## dissociation of adsorbed Me-amd into CH3NC(CH3)NCH2* and H* on Cu(111), Me-amd: N,N'-dimethylacetamidinate
harmonic transition-state theory on r²SCAN+rVV10//rev-vdW-DF2 results
remark: the same calculation in rev-vdW-DF2 missed its lab check on barriers
log10 of the forward rate constant in s⁻¹ (200 °C): 1.7
log10 of the forward rate constant in s⁻¹ (300 °C): 3.6
log10 of the forward rate constant in s⁻¹ (400 °C): 5.0
log10 of the backward rate constant in s⁻¹ (300 °C, per site at unit coverages): 6.9

## the reaction SiH2Cl2* → SiH2Cl* + Cl* on Ni/Si-terminated NiSi(111) precovered with 8.6 CO per nm², 1.16 nm² cell
harmonic transition-state theory on r²SCAN+rVV10//rev-vdW-DF2 results
remark: the same calculation in rev-vdW-DF2 missed its lab check on clean surfaces' barriers; the surface itself rearranges; the barrier may be too high, as the path starts above the reactants' lowest state; the layer rearranges into a higher form than its reference, and a lower one may exist
log10 of the forward rate constant in s⁻¹ (200 °C): -20.8
log10 of the forward rate constant in s⁻¹ (300 °C): -15.2
log10 of the forward rate constant in s⁻¹ (400 °C): -11.2

## the reaction Hf(CH3O)(CH3)* → Hf(CH3)* + CH3O* on Hf/N-terminated HfN(100)
harmonic transition-state theory on r²SCAN+rVV10//rev-vdW-DF2 results
remark: the same calculation in rev-vdW-DF2 missed its lab check on barriers
log10 of the forward rate constant in s⁻¹ (200 °C): -5.1
log10 of the forward rate constant in s⁻¹ (300 °C): -2.1
log10 of the forward rate constant in s⁻¹ (400 °C): 0.0
log10 of the backward rate constant in s⁻¹ (300 °C, per site at unit coverages): 6.1

## reaction Mo(CH2CHCH2)Cp(CO)2* + O* → Mo(CH2CHCH2)(CO)2* + cyclo[CH(O)CHCHCHCH]* on Mo(111)
harmonic transition-state theory on optB88-vdW//rev-vdW-DF2 results
remark: the same calculation in rev-vdW-DF2 missed its lab check on barriers; the barrier may be far too high, as the path may not begin at the reactant's lowest pose; only an estimate, as no saddle converged
log10 of the forward rate constant in s⁻¹ (200 °C, per site at unit coverages): -6.0
log10 of the forward rate constant in s⁻¹ (300 °C, per site at unit coverages): -2.5
log10 of the forward rate constant in s⁻¹ (400 °C, per site at unit coverages): 0.0
log10 of the backward rate constant in s⁻¹ (300 °C, per site at unit coverages): 1.7

## reaction Rh(EtCp)(cod)* → Rh(cyclo[C(CHCH3)CHCHCHCH])(cod)* + H* on Rh(111) precovered with 10.2 H per nm², 1.57 nm² cell, cod: 1,5-cyclooctadiene
harmonic transition-state theory on RPBE//rev-vdW-DF2 results
remark: may be too fast, as any rise to the separated fragments isn't counted; the reactant is unbound in this method, so this means little
log10 of the forward rate constant in s⁻¹ (200 °C): 5.0
log10 of the forward rate constant in s⁻¹ (300 °C): 6.3
log10 of the forward rate constant in s⁻¹ (400 °C): 7.3

## reaction TiBr4* → TiBr3* + Br* on Al-terminated γ-TiAl(110) precovered with 8.8 H per nm², surface cell area 1.37 nm²
harmonic transition-state theory on r²SCAN+rVV10//rev-vdW-DF2 results
remark: the same calculation in rev-vdW-DF2 missed its lab check on clean surfaces' barriers; the energy of spin polarization is rev-vdW-DF2's; the slab's lower magnetic state isn't used; may be too fast, as any rise to the separated fragments isn't counted
log10 of the forward rate constant in s⁻¹ (200 °C): 7.4
log10 of the forward rate constant in s⁻¹ (300 °C): 8.4
log10 of the forward rate constant in s⁻¹ (400 °C): 9.0
log10 of the reaction probability per collision from the gas (300 °C, if the layer doesn't block it): 0.0

## reaction Ru(C6H6)(chd)* → Ru(C6H6)* + chd* on Ru(10-15) precovered with 5.9 O per nm², 1.69 nm² cell, chd: 1,3-cyclohexadiene
harmonic transition-state theory on RPBE//rev-vdW-DF2 results
remark: the layer rearranges into a higher form than its reference, and a lower one may exist; an adsorbate's ring lies on the surface, and has nearly left its metal; the barrier may be far too high, as the path may not begin at the reactant's lowest pose; the search may have missed a lower arrangement of the layer; no saddle was found on the path; may be too fast, as any rise to the separated fragments isn't counted
log10 of the forward rate constant in s⁻¹ (200 °C): 12.7
log10 of the forward rate constant in s⁻¹ (300 °C): 13.1
log10 of the forward rate constant in s⁻¹ (400 °C): 13.1

## the reaction Cu(hfac)(vtms)* → Cu(vtms)* + hfac* on Al/Cu-terminated η2-CuAl(001) (axes b < c < a), hfac: hexafluoroacetylacetonate, vtms: vinyltrimethylsilane, SiC5H12
harmonic transition-state theory on rev-vdW-DF2 results
remark: this method missed its lab check on barriers; it probably has a faster way to split
log10 of the forward rate constant in s⁻¹ (200 °C): 9.3
log10 of the forward rate constant in s⁻¹ (300 °C): 9.9
log10 of the forward rate constant in s⁻¹ (400 °C): 10.3
log10 of the backward rate constant in s⁻¹ (300 °C, per site at unit coverages): 6.5
log10 of the reaction probability per collision from the gas (300 °C): 0.0

## AlH3I* + ZrI3* → ZrHI3* + AlH2I* on the Al-terminated D023 ZrAl3(110) surface
harmonic transition-state theory on rev-vdW-DF2 results
remark: this method missed its lab check on barriers
log10 of the forward rate constant in s⁻¹ (200 °C, per site at unit coverages): 10.9
log10 of the forward rate constant in s⁻¹ (300 °C, per site at unit coverages): 11.3
log10 of the forward rate constant in s⁻¹ (400 °C, per site at unit coverages): 11.6
log10 of the backward rate constant in s⁻¹ (300 °C, per site at unit coverages): 6.1

## the reaction SiH3N(CH3)2* → SiH2N(CH3)2* + H* on Si-terminated Mo3Si(110) precovered with 8.9 Si per nm², 1.35 nm² cell
harmonic transition-state theory on RPBE//rev-vdW-DF2 results
remark: may be too fast, as any rise to the separated fragments isn't counted; the reactant is unbound in this method, so this means little
log10 of the forward rate constant in s⁻¹ (200 °C): 9.4
log10 of the forward rate constant in s⁻¹ (300 °C): 9.8
log10 of the forward rate constant in s⁻¹ (400 °C): 10.2

## the reaction CHCCHC* → 2 CHC* on Ir(100)
harmonic transition-state theory on RPBE//rev-vdW-DF2 results
log10 of the forward rate constant in s⁻¹ (200 °C): -0.3
log10 of the forward rate constant in s⁻¹ (300 °C): 2.1
log10 of the forward rate constant in s⁻¹ (400 °C): 3.9
log10 of the backward rate constant in s⁻¹ (300 °C, per site at unit coverages): -1.2

## H atom transfer from adsorbed CH3NCH2 to the Si-terminated Mo5Si3(110) surface, leaving CH3NCH*
harmonic transition-state theory on optB88-vdW//rev-vdW-DF2 results
remark: the same calculation in rev-vdW-DF2 missed its lab check on barriers; the barrier may be too low, as DFT didn't follow the whole path
log10 of the forward rate constant in s⁻¹ (200 °C): 3.0
log10 of the forward rate constant in s⁻¹ (300 °C): 5.0
log10 of the forward rate constant in s⁻¹ (400 °C): 6.4
log10 of the backward rate constant in s⁻¹ (300 °C, per site at unit coverages): 5.2
log10 of the reaction probability per collision from the gas (300 °C): 0.0

## dissociation of adsorbed Mo(NH2)(CO)4 into adsorbed Mo(NH)(CO)4 and H on Mo/N-terminated β-Mo2N(001)
harmonic transition-state theory on optB88-vdW//rev-vdW-DF2 results
remark: the same calculation in rev-vdW-DF2 missed its lab check on barriers; a ligand is bound by another atom than usual; the barrier may be far too high, as the path may not begin at the reactant's lowest pose
log10 of the forward rate constant in s⁻¹ (200 °C): -1.8
log10 of the forward rate constant in s⁻¹ (300 °C): 0.9
log10 of the forward rate constant in s⁻¹ (400 °C): 2.8

## Cl atom transfer from adsorbed Al(C2H5)3Cl to the Al-terminated NiAl(100) surface, leaving Al(C2H5)3*
harmonic transition-state theory on RPBE//rev-vdW-DF2 results
log10 of the forward rate constant in s⁻¹ (200 °C): 7.9
log10 of the forward rate constant in s⁻¹ (300 °C): 8.9
log10 of the forward rate constant in s⁻¹ (400 °C): 9.6
log10 of the backward rate constant in s⁻¹ (300 °C, per site at unit coverages): 9.4

## surface dissociation step SiI2* + * → SiI* + I* on Si/Ti-terminated Ti5Si3(0001)
harmonic transition-state theory on r²SCAN+rVV10//rev-vdW-DF2 results
remark: the same calculation in rev-vdW-DF2 missed its lab check on barriers; run without spin, with rev-vdW-DF2's change with spin added; the program warned about an electronic state; further bonds break past the saddle
log10 of the forward rate constant in s⁻¹ (200 °C): 1.2
log10 of the forward rate constant in s⁻¹ (300 °C): 3.2
log10 of the forward rate constant in s⁻¹ (400 °C): 4.6
log10 of the backward rate constant in s⁻¹ (300 °C, per site at unit coverages): -5.8
log10 of the reaction probability per collision from the gas (300 °C): 0.0

## the reaction Al(N(CH3)2)3* → Al(N(CH3)2)2* + N(CH3)2* on Al-terminated θ-CuAl2(001) precovered with 1.1 iPr-amd per nm², 1.83 nm² cell, iPr-amd: N,N'-diisopropylacetamidinate
harmonic transition-state theory on RPBE//rev-vdW-DF2 results
remark: the surface itself rearranges; may be too fast, as any rise to the separated fragments isn't counted
log10 of the forward rate constant in s⁻¹ (200 °C): 3.4
log10 of the forward rate constant in s⁻¹ (300 °C): 5.2
log10 of the forward rate constant in s⁻¹ (400 °C): 6.5